At the CCSD(T)-corrected RPA+rSE//r²SCAN+rVV10 level, EtSH adsorbed on amorphous SiO2 with 4.1 Si-CH3 per nm² (molecularly adsorbed at 0.69 per nm²) (remark: not checked against measurements; one small patch, and a learned potential made the glass) shows an adsorption energy E_ads (negative = exothermic) of -0.48 eV.

According to r²SCAN+rVV10, C2H4 on the (001) face of fluorinated monoclinic HfO2 with 7.6 bridging F/nm² (molecularly adsorbed at 0.95 per nm²) (remark: not checked against measurements; one of several forms of this termination; the surface is metastable, as it has a lower form) has an adsorption energy E_ads (negative = exothermic) of -0.66 eV.

According to HSE06-D3//r²SCAN+rVV10, ZnMe2 adsorbed on bare α-Al2O3(0001) (molecularly adsorbed at 0.73 per nm²) (remark: not checked against measurements; at best metastable, as a reacted form is lower in r2SCAN+rVV10) has an adsorption energy E_ads (negative = exothermic) of -0.88 eV.

At the HSE06-D3//r²SCAN+rVV10 level, atomic N on mono-H-terminated Si(110) (adsorbate surface density 0.80 × 10¹⁸ m⁻²) (remark: not checked against measurements; at best metastable, as a reacted form is lower in r2SCAN+rVV10; a bond of the surface opens) shows an adsorption energy E_ads (negative = exothermic) of -3.90 eV and a ΔE_ads relative to ½ N2(g) of 1.01 eV.

According to r²SCAN+rVV10//rev-vdW-DF2, CO adsorbed on Mo(110) precovered with 11.4 O per nm² (1.75 nm² cell) (remark: the same calculation in rev-vdW-DF2 missed its lab check on clean surfaces; the layer rearranges into a higher form than its reference, and a lower one may exist; the layer has a lower arrangement that the search missed) has an E_ads (negative if bound) of -1.49 eV.

According to RPBE-D3//r²SCAN+rVV10, CF4 on a β-Si3N4(0001) substrate with OH and NH areal densities of 6.0 and 6.0 nm⁻², respectively (molecularly adsorbed at 0.67 per nm²) (remark: not checked against measurements; the surface is metastable, as it has a lower form) has an adsorption energy E_ads (negative = exothermic) of -0.14 eV.

According to rev-vdW-DF2, SiH(NMe2)3 adsorbed on Ru(0001), with a quarter layer of O in hcp hollows (2×2) (molecularly adsorbed at 0.99 per nm²) (remark: not checked against measurements; at best metastable, as a reacted form is lower in r2SCAN+rVV10) has an adsorption energy E_ads (negative = exothermic) of -1.51 eV.